{"compound": "clean Pd(111)", "system": "surface Pd atom (bonded to 9 Pd, and to Cl of the adsorbate; 0.1 Å above the adsorbate-free surface's top heavy atom) beside reacted SiHCl3 (split into Cl3Si (on Pd) and H (on Pd)), 0.95 nm⁻² coverage", "method": "RPBE ΔSCF on r²SCAN+rVV10 geometries", "remark": "its lab check passed, but had no case like this; other products may be lower", "BE(Pd 3d5/2) relative to the Fermi edge with single-line experimental calibration [eV]": 334.98, "binding energy offset of the palladium 3d5/2 photoemission peak from the substrate's own peak [eV]": -0.10}